{"formula": "β-silicon nitride", "sg": "P63/m, hexagonal", "case": "Ir incorporated on the Si sublattice, charge +1, no free-carrier scattering, 1e20 defects/cm³", "xc": "HSE06 (partly with r²SCAN force constants) + T-matrix and Boltzmann transport", "remark": "the same calculation in r2SCAN missed its lab check on dopants that give free carriers; this method makes the pure crystal's conductivity far too high", "average mass-only phonon-defect scattering rate at 2 THz [ns⁻¹]": 7.4, "average mass-only phonon-defect scattering rate at 3 THz [ns⁻¹]": 110, "average mass-only phonon-defect scattering rate at 4 THz [ns⁻¹]": 430, "average mass-only phonon-defect scattering rate at 6 THz [ns⁻¹]": 140, "average mass-only phonon-defect scattering rate at 8 THz [ns⁻¹]": 83, "average mass-only phonon-defect scattering rate at 12 THz [ns⁻¹]": 72}
{"formula": "gallium(III) arsenide", "sg": "F-43m, cubic", "case": "ordered alloy with Al substituting for 1 of 8 Ga atoms, neutral Ga7AlAs8 cell of symmetry F-43m, in shear on (111) along [11-2], other stresses relaxed", "xc": "GGA-PBEsol", "true shear stress τ at γ = 21% [GPa]": 4.69, "true shear stress τ at γ = 24.5% [GPa]": 4.92, "true shear stress τ at γ = 28% [GPa]": 5.00, "true shear stress τ at γ = 31.5% [GPa]": 4.87}
{"formula": "Ru(0001) covered by a quarter monolayer of hcp-hollow O in a (2×2) structure", "case": "gain peak (mostly the C-H stretch of CH3 bonded to N; the 2nd highest in wavenumber of 3 such) in the infrared difference spectrum (after less before, reacting groups only, field normal to the surface, 20 cm-1 line width) of the step Hf(NMe2)4 → Hf(NMe2)3* + NMe2*, 1.0 nm² cell", "xc": "r²SCAN+rVV10", "remark": "such values missed their lab check in r2SCAN+rVV10; the product may have lower forms", "harmonic frequency ω [cm^-1]": 2829}
{"formula": "wurtzite Al0.75Sc0.25N with Mg on 2.08% of the cation sites and Zr on 2.08% of the cation sites", "case": "stress-free, one quasi-random Al34Sc12ZrMgN48 cell, lowest unconstrained path found for polarization reversal in 48 formula units", "xc": "r²SCAN+rVV10", "volume per cation site (TS) [Å^3]": 22.93, "c/a (TS)": 1.523, "calculated band gap (at the transition state) [eV]": 3.15}
{"formula": "aqueous-phase oxidation by H2SO5 of the Si-H bond in silicon modeled as a SiH2(SiH3)-H cluster", "case": "3 further explicit waters, etchant at 1 mol/L, its parts already together, one-step oxidation", "xc": "LC-ωPBE-D3(BJ)/SMD//B3LYP-D4", "remark": "this method missed its lab check", "G(reactant complex) − G(separated reactants) at 25 °C [kJ/mol]": 30.9, "GTS − G_reactants (separated reactants) for forming Si-O and H-O, breaking Si-H and O-O and transferring H, at 25 °C [kJ/mol]": 161.7, "G_rel of the product complex (25 °C, reference: infinitely separated reactants) [kJ/mol]": -410.1}
{"formula": "amorphous In-Ga-Zn oxide (In:Ga:Zn = 5:1:3)", "case": "Ga atom (neighbours O at 1.81, 1.82 and 1.85 Å; H at 1.65 Å; nearest metal Zn at 3.07 Å; 1.65 Å from the defect) at an O vacancy holding one H (charge +1; as H on metal; the missing O was bonded to 1 In, 1 Ga and 1 Zn; nearest metals Ga at 1.7 Å, Zn at 1.8 Å, In at 2.3 Å, Zn at 3.4 Å and In at 3.5 Å)", "xc": "r2SCAN meta-GGA", "remark": "such values missed their lab check; a learned potential made the glass", "quadrupole interaction constant C_Q of the ⁷¹Ga nucleus [MHz]": 14.6, "asymmetry ηQ of the quadrupole coupling tensor": 0.85}
{"formula": "regular Hf-O bond near the interface of HfO2 on In-terminated InAs(001)", "case": "3.2 Å into the amorphous HfO2 from interface 1, the upper cation-terminated (001) face of InAs against HfO2, total charge 0, reaction: among the atoms of Hf-O + H2, a step that breaks In-O, In-O, O-Hf, O-Hf, Hf-O and H-H and forms In-O, In-H, O-Hf, O-H, O-Hf, Hf-O and Hf-O", "xc": "r²SCAN + transition-state theory with a kT/h prefactor", "remark": "one path at one site in one model; a more direct path may be much lower; not checked against measurements", "base-10 logarithm of the zero-point-corrected forward rate in s⁻¹ at 125 °C": 3.5, "base-10 logarithm of the zero-point-corrected forward rate in s⁻¹ at 400 °C": 7.6, "decadic logarithm of the ZPVE-corrected rate constant of the reverse reaction in s⁻¹ at 125 °C": 8.5, "decadic logarithm of the ZPVE-corrected rate constant of the reverse reaction in s⁻¹ at 400 °C": 10.5}
{"formula": "NbAs", "sg": "I41md", "case": "free-standing 1.65 nm diameter [100] nanowire, 42 atoms per repeat, as Nb21As21", "xc": "RPBE on rescaled r²SCAN geometries", "remark": "partly reconstructed from the ideal cut; its moments gain little, and may vanish with more k-points", "N(EF) [states/(eV atom)]": 0.599}
{"formula": "amorphous In-Ga mixed oxide with a molar In-to-Ga ratio of 3:1", "case": "O atom (of a hydroxyl; neighbours In at 2.24 Å (which has 6 O), In at 2.40 Å (6 O), In at 2.47 Å (6 O); H at 0.977 Å; 0.98 Å from the defect) at interstitial H (charge +1; as a hydroxyl; nearest metals In at 2.4 Å, In at 2.6 Å, In at 2.6 Å, In at 2.8 Å and In at 2.9 Å)", "xc": "LAK on r²SCAN geometries", "remark": "such values missed their lab check; a learned potential made the glass", "¹⁷O quadrupole coupling constant (C_Q) [MHz]": -6.33, "asymmetry ηQ of the quadrupole coupling tensor": 0.67}
{"formula": "polar orthorhombic (Pca21) ZrO2 with Sn on 6.25% of the cation sites", "case": "(001) film at -2% biaxial strain, one quasi-random Zr30Sn2O64 cell, uniform polarization reversal with the polar and spacer layers swapping roles", "xc": "r²SCAN+rVV10", "mean anion travel with respect to the cation sublattice [Å]": 0.603, "effective charge per anion over the polarization reversal path [e]": -2.03}
{"formula": "diamond cubic silicon", "sg": "Fd-3m, cubic", "case": "Pt at a substitutional site neighboring Sn at a substitutional site, charge -1, spin 1/2, about C1 symmetry, nucleus: Si with 4 Si at 2.36 to 2.37 Å, 3.83 Å from the atom with the most spin, mean of 2 alike", "xc": "HSE06 hybrid DFT", "remark": "sensitive to the k-mesh; rough, as it's sensitive to the k-mesh; the isotropic part lacks core polarization", "²⁹Si principal hyperfine coupling constant (smallest in magnitude) [MHz]": -29.9, "intermediate-magnitude principal value of the ²⁹Si hyperfine tensor [MHz]": -31.2, "largest-magnitude principal value of the ²⁹Si hyperfine tensor [MHz]": -41.5}
{"formula": "HfZrO4", "sg": "Pc", "case": "Al on Zr's site next to Si on Hf's site, polar orthorhombic phase, Hf and Zr in alternate (001) planes, charge 0, spin 1/2, about C1 symmetry, nucleus: Hf with 7 O at 2.09 to 2.25 Å, 3.66 Å from the atom with the most spin", "xc": "PBEsol on HSE06 geometries", "remark": "a lower, rearranged state exists", "spin density integrated over the atom's Voronoi cell [electrons]": -0.001}